Simulation summary

With CAM-B3LYP, we obtain for RbBe4As2P (C2/m, no. 12) (remark: doubtful: it includes the strain energy of another functional's geometry) an alloy formation enthalpy from the R-3m parent compounds RbBe4P3 and RbBe4As3 of 17.14 meV/atom.